First-principles data

## rhombohedral BiSbTe3 (R3m, No. 160), 2D form, 3-layer slab
DFT-LDA results
electron affinity χ: 4.7 eV

## anti-rutile Ti2N(001) surface, 7.5 Å thick layer
r2SCAN meta-GGA results
N(E) within ~0.2 eV of EF: 0.831 states/eV per atom

## tetragonal ordered Sc0.6In0.4N(110) surface (I4/mmm, No. 139), 9.1 Å thick layer
SevenNet-l3i5 (machine-learned potential) results
surface energy σ: 0.8 J/m^2

## trigonal HfTe2 (P-3m1, No. 164)
LDA (VWN) results
N(E) within ~0.2 eV of EF: 0.309 states/eV per atom
mean Fermi speed: 5.172 10⁵ m/s

## tetragonal Au2CuSn(110) surface (P4mm, No. 99), 5.0 Å thick layer
DFT (PBE) results
theoretical energy band gap: 0.0 eV

## hexagonal VB2(11-20) surface, 6.0 Å thick layer
DFT (PBE) results
mean nearest-neighbour distance: 1.895 Å
z_max − z_min of the slab's atomic positions: 4.543 Å
shortest interatomic distance d_min: 1.690 Å

## trigonal In2AlAs3 (P3m1, No. 156), Se-for-As substitution (SeAs) (site 5 of 6), on 1 of 24 sublattice sites
r2SCAN meta-GGA results
unit-cell parameter a: 4.225 Å
unit-cell edge length c: 20.79 Å
mean dopant–neighbour distance over the 4 closest atoms: 2.737 Å
change in average atomic volume: 0.882 %

## tetragonal ordered Cd0.5Zn0.5SnSb2 (I-4, No. 82), Nb-for-Sn substitution (NbSn) (site 2 of 2), on 1 of 8 sublattice sites
DFT (PBE) results
M_tot per cell: 0.929 μB
highest spin moment of any atom: 0.621 μB

## MoO3-II, neutral missing O atom (VO) (site 2 of 3), 32 atoms/cell
r2SCAN+rVV10 results
displacement d_max of the most displaced host atom: 0.176 Å

## orthorhombic Ga3PAsSb (Imm2, No. 44)
DFT (PBE) results
E_f: -0.3 eV atom⁻¹

## orthorhombic ScNbB2(100) surface (Pmn21, No. 31), 9.5 Å thick layer
r2SCAN meta-GGA results
N(E) within ~0.2 eV of EF: 0.497 states/eV per atom

## MnP-type PtGe(001) surface (Pnma, No. 62), 6.0 Å thick layer
DFT-LDA results
surface energy σ: 1.4 J/m^2